Simulation summary

[DFT (PBEsol)] PtAu3 (Pmm2, #25), neutral vacant Au site (site 3 of 3), simulation box of 32 atoms: density of states within about 0.4 eV of the Fermi level = 0.469 states/eV per atom
[PET-OMat-S (machine-learned potential)] Ca2CoCuO4 (Cmmm, #65) (remark: doubtful: the cell and its end members may not have kept one structure): energy of mixing from CaCuO2 and CaCoO2 in the Cmmm structure = 11.04 meV/atom
[r2SCAN+rVV10] HfNi4Si2 (P4_2/mnm, #136), neutral Hf antisite on the Ni site, simulation box of 28 atoms: density of states within about 0.4 eV of the Fermi level = 0.654 states/eV per atom
[HISS] Hf4In2BN(10-10) (P-3m1, #164), 5.8 Å thin film (remark: doubtful: it includes the strain energy of another functional's geometry): surface energy = 2.23 J/m2
[DFT (r2SCAN)] ordered Sn0.1875Si0.3125Ge0.5 (R3m, #160), P on the Ge site (site 4 of 8), doped with 12.5% phosphorus: density of states within about 0.4 eV of the Fermi level = 0.105 states/eV per atom
[AK13] Cd6Zn3HgSe2Te8 (Pm, #6): hole mass (harmonic mean over directions) = 0.339 m_e
[DFT (r2SCAN)] LaPt3Al2 (P6/mmm, #191), Pb on the Al site, site fraction 1/12: density of states within about 0.4 eV of the Fermi level = 0.363 states/eV per atom
[DFT (r2SCAN)] IrCo3Ni4 (C2/m), neutral Co-on-Ir antisite, 32-atom cell: density of states within about 0.4 eV of the Fermi level = 1.002 states/eV per atom, spin polarisation near the Fermi level = -65.95 %, net spin moment of the cell = 38.18 μB, largest spin moment on one atom = 2.005 μB
[hybrid DFT (HSE06)] VMoF6(10-10) (R-3, #148), 7.4 Å thin film: calculated band gap = 1.65 eV
[hybrid DFT (HSE06)] Cr4Ga(110) (I4/m, #87), 9.0 Å thin film (remark: doubtful: it includes the strain energy of another functional's geometry): surface energy = 3.56 J/m2
[DFT (PBEsol)] Sc4SbTeS3 (Cm, #8): volume = 21.9 Å³/atom
[vdW-DF2] La3S4 (I-43d, #220) (remark: doubtful: the average over energy may be far from the value at the Fermi level itself, and can even change the other way): density of states within about 0.4 eV of the Fermi level = 0.755 states/eV per atom